Simulation summary

Sc2Sb (I4/mmm) was studied in r²SCAN+rVV10, where its density ρ equals 5.06 g/cc, its ΔE vs. competing phases equals 35 meV atom⁻¹, its E_coh equals 4.62 eV per atom and its DOS at EF equals 0.92 per eV per atom. Li3Ag3Sb2S6 (P1) was studied in r²SCAN+rVV10, where its average volume per atom equals 20.7 Å³ per atom. PdSBr (C2/m, No. 12) was studied in optB86b-vdW, where its heat of formation equals -0.31 eV per atom. Ti2Mo (I4/mmm) was studied in r2SCAN, where its theoretical band gap equals 0.00 eV. Lu3O4I (P4/mmm, No. 123) was studied in HSE06, where its net magnetization equals 0.00 μ_B/atom. InIrS (Pmn21) was studied in r2SCAN, where its shear modulus equals 65.4 GPa and its Young's modulus E equals 166 GPa. Within r²SCAN+rVV10, GdZnI5 (P4/n, No. 85) is found to have an average volume per atom of 39.1 Å³ per atom. La3Cr3O8 (Pmmm, No. 47) was studied in r2SCAN, where its site magnetic moment (max.) equals 2.40 μ_B, its magnetisation μ0M equals 0.00 T, its absolute spin polarisation at the Fermi level equals 0.0 % and its FM stabilisation energy against the most favourable competing order equals -138 meV per magnetic atom. Within r²SCAN+rVV10, Hg3ZnSe4 (I-42m, No. 121) is found to have a density ρ of 7.51 g/cc, a ΔE vs. competing phases of 24 meV atom⁻¹ and an E_coh of 2.21 eV per atom. YNiBN (P4/nmm, No. 129) was studied in PBE, where its shear modulus equals 102 GPa and its Young's modulus E equals 258 GPa. Within r²SCAN+rVV10, CsNaTiS3 (Cmcm, No. 63) is found to have an average volume per atom of 26.1 Å³ per atom. Within HSE06, Cs2NiBr6 (Fm-3m, No. 225) is found to have a theoretical direct band gap of 1.11 eV. CsTl4BrCl4 (P-3m1, No. 164) was studied in HSE06, where its theoretical direct band gap equals 3.46 eV. Within r2SCAN, NaTaSb2O6 (P-31c, No. 163) is found to have a bulk modulus K of 26 GPa. CdAsBr2 (P-3m1) was studied in r²SCAN+rVV10, where its density ρ equals 5.21 g/cc and its E_coh equals 2.58 eV per atom. Within r2SCAN, Cs2NaTaS4 (C2/c) is found to have a theoretical band gap of 3.24 eV. Within r2SCAN, TiOsP (P-62m) is found to have a heat of formation of -0.91 eV per atom. Mg2CoH5 (I4mm, No. 107) (gap: HSE06, wavelength: 589, thickness: 500) was studied in an independent-particle absorption spectrum (r²SCAN+rVV10, shifted to HSE06's gap), where its theoretical energy of the absorption threshold above the fundamental gap equals 1.63 eV, its variation of the optical absorption onset with polarisation equals 0.07 eV, its abs. coeff. (589 nm) equals 0.00 per μm, its photovoltaic efficiency limit for an absorber thickness of 500 nm equals 2.8 %, its refractive index n (λ = 589 nm) equals 2.68 and its double refraction for 589 nm light equals 0.499. Within r2SCAN, K4CrSe2Cl3 (R-3m, No. 166) is found to have a density ρ of 2.90 g/cc, a ΔE vs. competing phases of 48 meV atom⁻¹ and an E_coh of 3.33 eV per atom. Within PBE, LuAlB2O6 (C2/c, No. 15) is found to have a density ρ of 6.11 g/cc, a ΔE vs. competing phases of 43 meV atom⁻¹ and an E_coh of 6.72 eV per atom. Within an optimally tuned hybrid (PBE-based), cubic SrTiO3 (Pm-3m, No. 221) is found to have a SR exact-exchange weight from optimal tuning of 22.2 % and a ⟨r²⟩ − ⟨r⟩² of the Wannier function used for tuning of 1.23 Å². CrVO3 (P2/c, No. 13) was studied in r²SCAN+U, where its heat of formation equals -2.44 eV per atom. Within r2SCAN, Bi2MoO6 (Pca21) is found to have a net magnetization of 0.00 μ_B/atom. Cs2NaEuCl6 (Fm-3m) was studied in PBE, where its site magnetic moment (max.) equals 6.18 μ_B, its magnetisation μ0M equals 0.21 T, its absolute spin polarisation at the Fermi level equals 100 % and its FM stabilisation energy against the most favourable competing order equals 2 meV per magnetic atom. Within PBE, ScSnSeSCl (Pnma, No. 62) (spin-unpolarized) is found to have a density ρ of 3.76 g/cc and an E_coh of 4.21 eV per atom. Within r2SCAN, ReCl2 (R-3m, No. 166) is found to have a net magnetization of 0.33 μ_B/atom. AlNb3O6 (P6_322, No. 182) was studied in r2SCAN, where its net magnetization equals 0.00 μ_B/atom. SrLu2O2F4 (Aea2) was studied in HSE06, where its theoretical band gap equals 6.48 eV. TaBe2C2 (P-3m1, No. 164) (spin-unpolarized) was studied in PBE, where its density ρ equals 8.60 g/cc, its E_coh equals 6.59 eV per atom and its DOS at EF equals 0.20 per eV per atom. Within r2SCAN, U2O2Se (P-3m1, No. 164) is found to have a heat of formation of -2.89 eV per atom. Nb2Ni21Be6 (Fm-3m, No. 225) was studied in r2SCAN, where its heat of formation equals -0.17 eV per atom. Within r2SCAN, Hg2Ru2O7 (Fd-3m, No. 227) is found to have a heat of formation of -0.86 eV per atom.